SrIn(BO3)2 (space group R-3) was studied in r²SCAN, where its magnetization equals 0.093 T and its degree of spin polarisation at the Fermi energy equals -100 %.